- β-gallium oxide, interstitial nitrogen atom, most stable geometry for each charge state: HSE (remark: the supercell may bias an open shell's anisotropy; not checked against measurements) change in formation energy at a hydrostatic volume change of -1.5% (charge 0) 182 meV, change in formation energy at a hydrostatic volume change of +1.5% (charge 0) -177 meV, change in formation energy at -2% biaxial strain in the (001) plane (charge 0) 332 meV, change in formation energy at +2% biaxial strain in the (001) plane (charge 0) -308 meV, change in formation energy at -1% strain under uniaxial stress along [100] (charge 0) 11 meV, change in formation energy at +1% strain under uniaxial stress along [100] (charge 0) -12 meV
- silicon, boron–gallium complex (B_Si–Ga_Si), most stable geometry for each charge state: HSE (remark: the pair may not be bound) change in formation energy at a hydrostatic volume change of -1.5% (charge -2, Fermi level at the valence band top) -136 meV, change in formation energy at a hydrostatic volume change of +1.5% (charge -2, Fermi level at the valence band top) 127 meV, change in formation energy at -2% biaxial strain in the (001) plane in the most favourable orientation (charge -2, Fermi level at the valence band top) -424 meV, change in formation energy at +2% biaxial strain in the (001) plane in the most favourable orientation (charge -2, Fermi level at the valence band top) -131 meV, change in formation energy at -1% strain under uniaxial stress along [110] in the most favourable orientation (charge -2, Fermi level at the valence band top) -203 meV, change in formation energy at +1% strain under uniaxial stress along [110] in the most favourable orientation (charge -2, Fermi level at the valence band top) -32 meV